{"compound": "monoclinic Mo₂Nb₂S₇Se", "space_group": "Pm, #6", "system": "Sb_S center (site 2 of 7), substituted fraction x = 1/14", "method": "r2SCAN+rVV10+SOC", "density of states within about 0.4 eV of the Fermi level [states/eV per atom]": 0.465}
{"compound": "orthorhombic BaGa₂InZn(010) surface", "space_group": "Imm2, #44", "system": "11.3-Å-thick slab", "method": "LDA", "work function [eV]": 3.36}
{"compound": "Heusler ErPd₂Sn", "method": "HSE06", "computed band gap [eV]": 0.00, "measured": "band gap = 0 eV (a metal, no gap)"}
{"compound": "orthorhombic ClI₂Zr", "space_group": "Amm2, #38", "system": "Br_I center (site 2 of 3), substituted fraction x = 1/16", "method": "HSE06+D3(BJ)", "computed gap between filled and empty levels [eV]": 0.698}
{"compound": "orthorhombic HfMo₂Si₄Zr₃", "space_group": "Amm2, #38", "method": "r2SCAN+SOC", "density of states within about 0.4 eV of the Fermi level [states/eV per atom]": 0.355, "energy of mixing from Hf2MoSi2 and Zr2MoSi2 in the P4/mbm structure [meV/atom]": 0.785}
{"compound": "orthorhombic O₃SiZn", "space_group": "Ibam, #72", "system": "Sb_Si center, substituted fraction x = 1/12", "method": "HSE06", "remark": "doubtful: it includes the strain energy of another functional's geometry", "substitution energy [eV]": 6.10}
{"compound": "InGa4P4As", "space_group": "Cm", "system": "(010) surface, 7.9 Å film", "method": "PBEsol", "ionization energy [eV]": 5.27}
{"compound": "monoclinic ordered Si₃.₅Ge₂.₅C", "space_group": "C2, #5", "system": "C_Ge⁰ center (site 3 of 3), 56-atom supercell, referenced to the pure elements", "method": "PET-OMat-S (machine-learned potential)", "formation energy [eV]": 1.64}
{"compound": "tetragonal Nb₂Si(101) surface", "space_group": "I4/mcm, #140", "system": "7.8-Å-thick slab", "method": "PET-OMat-S (machine-learned potential)", "surface energy [J/m²]": 2.32}
{"compound": "tetragonal Au₄Cu", "space_group": "I4/m, #87", "method": "vdW-DF-cx", "density of states within about 0.2 eV of the Fermi level [states/eV per atom]": 0.272}
{"compound": "trigonal Cd₂SSe₂Zn(112̄0) surface", "space_group": "P3m1, #156", "system": "6.2-Å-thick slab", "method": "r2SCAN+D4", "electron affinity [eV]": 3.85}
{"compound": "tetragonal Cl₅NbRb₂Se", "space_group": "I4mm, #107", "system": "Vac_Nb⁰ center, 36 atoms/cell", "method": "r2SCAN", "net spin moment of the cell [μB]": 0.999, "largest spin moment on one atom [μB]": 0.374}